Simulation summary

[PET-OMAD-S+D3(BJ) (machine-learned potential)] Rb₃NbSe₃Te (Cc, monoclinic): aggregate shear-wave velocity V_S = 1.380 km/s, θ_D from the mean sound velocity = 142.1 K
[HSE06 hybrid DFT] FrRbMnF₅ (Pmmm, orthorhombic): aggregate shear-wave velocity V_S = 1.568 km/s, θ_D from the mean sound velocity = 187.0 K